Simulation summary

tetragonal SrCaCu2O4 [No. 123] was studied in MACE-MPA-0 (machine-learned potential) (remark: without LO-TO splitting), where its top optical phonon equals 523 cm-1.